crystal & symmetry & theory & result & experiment \\
\hline
BiPtAc$_2$Sb & P$\bar{6}$m2, hexagonal & r2SCAN+D4 & magnetic moment per atom 0.00 μB/atom & - \\
Ru$_3$Ge$_2$ & Pnma, orthorhombic & r2SCAN & magnetic moment per atom 0.35 μB/atom & - \\
Mn$_2$CoS$_3$ & P$\bar{4}$m2, tetragonal & r2SCAN+rVV10 & atomic volume 19.8 A^3/atom & - \\
In$_3$O$_4$ & Fd$\bar{3}$m, cubic & r2SCAN & magnetic moment per atom 0.00 μB/atom & - \\
FeSc3O6 & Ia-3 & HSE06 & magnetic moment per atom 0.00 μB/atom & - \\
RuZr$_2$O$_6$ & P2$_1$/c, monoclinic & r2SCAN & atomic volume 11.4 A^3/atom & - \\
CaCuMgVSe4 & Pnma & r2SCAN & density 4.93 g cm⁻³; formation energy with respect to competing phases 129 meV atom⁻¹; atomization energy per atom 4.00 eV/atom; D(E$_F$) 0.16 per eV per atom & - \\
TiCu$_2$Se$_3$ & C2/m, monoclinic & the learned potential PET-MAD, at its own relaxed structure and not DFT's & equilibrium volume predicted by a machine-learned interatomic potential 19.79 A^3/atom; formation energy ΔE$_f$ with structures relaxed and evaluated by a machine-learned interatomic potential -0.691 eV/atom; MLIP energy above competing phases (MLIP-relaxed structures) 82 meV atom⁻¹ & - \\
Mn2SiO4 & R-3 & r2SCAN+U & formation energy per atom -2.52 eV/atom & Mn2SiO4 (tephroite, Pnma): formation enthalpy = -413.5 kcal/mol (298 K) \\
NbTiTh$_2$Sb$_2$ & Immm, orthorhombic & r2SCAN & atomic volume 25.4 A^3/atom & - \\
Al$_3$LaTe$_6$ & I222, orthorhombic & r2SCAN+rVV10 & atomic volume 33.0 A^3/atom & - \\
PBrO4 & I-4 & r2SCAN & formation energy per atom -1.05 eV/atom & - \\